Calculations on the (110) surface plane of tetragonal Hf3CN2 in I4/mmm (6.9 Å film) with PET-OMAD-S (machine-learned potential) yield a surface energy of 1.63 J m-2. Calculations on the (11-20) surface of Nb3W2Mo in P3m1 (6.8 Å film) with DFT (LDA) (remark: doubtful: it includes the strain energy of another functional's geometry) yield a surface energy of 3.12 J m-2.